Calculated properties

At the r²SCAN+rVV10 level, Fm-3m NiSi2(111) on Pnma ThS2(001) (remark: this method failed a lab check: work of separation) shows an ideal work of separation (W_sep) of 1.00 J/m².